Calculated properties

r2SCAN predicts that a Bi(Ge) center (site 2 of 2) in MgSnGe2O6 [R3] (sublattice concentration 1/8) has a cell parameter a of 5.128 Å, a c of 17.19 Å, a mean distance between the dopant and its 6 nearest neighbours of 2.343 Å and a change in average atomic volume of -8.509 %.
HSE06 gives a neutral Ru interstitial in CsRu2As2 [I4/mmm] (25-atom cell) an average DOS within approximately ±0.4 eV of the Fermi level of 0.491 states/eV per atom.